DFT results

1. cuprite (copper(I) oxide), Pt_{Cu} defect: r²SCAN nearest-neighbour Pt–O distance, charge state +1 2.04 Å, off-centre displacement of the Pt atom at charge +1 0.01 Å, nearest-neighbour Pt–O distance, charge state 0 2.05 Å, off-centre displacement of the Pt atom at charge 0 0.01 Å, nearest-neighbour Pt–O distance, charge state -1 2.05 Å, off-centre displacement of the Pt atom at charge -1 0.01 Å
2. monoclinic zirconium dioxide [P21/c, No. 14], Pt_{Zr} defect: HSE nearest-neighbour Pt–O distance, charge state -2 1.97 Å, off-centre displacement of the Pt atom at charge -2 0.86 Å, nearest-neighbour Pt–O distance, charge state -4 1.92 Å, off-centre displacement of the Pt atom at charge -4 1.43 Å
3. ZnInGaO4 (indium gallium zinc oxide) [R3m, No. 160], Pt_{In} defect: DD-RSH-CAM (remark: this charge state isn't settled) nearest-neighbour Pt–O distance, charge state -1 2.07 Å, off-centre displacement of the Pt atom at charge -1 0.01 Å
4. β-gallium(III) oxide [C2/m, No. 12], Pt_{Ga} defect, Wyckoff position 4i, 6-fold coordinated by O, average bond length 2.00 Å: DD-RSH-CAM nearest-neighbour Pt–O distance, charge state +3 1.93 Å, off-centre displacement of the Pt atom at charge +3 0.09 Å, nearest-neighbour Pt–O distance, charge state +2 1.94 Å, off-centre displacement of the Pt atom at charge +2 0.08 Å, nearest-neighbour Pt–O distance, charge state +1 1.98 Å, off-centre displacement of the Pt atom at charge +1 0.08 Å
5. alpha-aluminum oxide [R-3c, No. 167], Pt_{Al} defect: r²SCAN nearest-neighbour Pt–O distance, charge state +2 1.93 Å, off-centre displacement of the Pt atom at charge +2 0.08 Å, nearest-neighbour Pt–O distance, charge state +1 2.00 Å, off-centre displacement of the Pt atom at charge +1 0.07 Å, nearest-neighbour Pt–O distance, charge state 0 2.01 Å, off-centre displacement of the Pt atom at charge 0 0.02 Å
6. anatase titanium dioxide [I41/amd, No. 141], Pt_{Ti} defect: DD-RSH-CAM nearest-neighbour Pt–O distance, charge state 0 1.98 Å, off-centre displacement of the Pt atom at charge 0 0.01 Å, nearest-neighbour Pt–O distance, charge state -1 1.99 Å, off-centre displacement of the Pt atom at charge -1 0.12 Å, nearest-neighbour Pt–O distance, charge state -2 1.94 Å, off-centre displacement of the Pt atom at charge -2 0.83 Å
7. c-indium(III) oxide, Pt_{In} defect, lattice site of multiplicity 8 and Wyckoff letter a, bonded to 6 O, bond lengths averaging 2.18 Å: HSE (remark: this charge state isn't settled) nearest-neighbour Pt–O distance, charge state +2 1.95 Å, off-centre displacement of the Pt atom at charge +2 0.00 Å, nearest-neighbour Pt–O distance, charge state +1 2.03 Å, off-centre displacement of the Pt atom at charge +1 0.01 Å
8. hexagonal lanthana, Pt_{i} defect: HSE nearest-neighbour Pt–O distance, charge state +4 2.06 Å, nearest-neighbour Pt–O distance, charge state +2 2.00 Å, nearest-neighbour Pt–O distance, charge state 0 2.03 Å